Compound & Space group & Case & Theory & Remark & Log10 of the diffusivity in m²/s (100 °C) & Log10 of the diffusivity in m²/s (400 °C) & Log10 of the diffusivity in m²/s (800 °C) & Activation energy of diffusion (Arrhenius slope at 400 °C) [eV] & Log10 of the diffusion prefactor D0 in m²/s (400 °C) \\
\hline
TiAl3 & I4/mmm & H migration by the interstitial mechanism, no tunneling, in the slowest direction, along [001] & r²SCAN + harmonic transition-state theory & not checked against measurements & -18.4 & -12.4 & -9.8 & 0.97 & -5.2 \\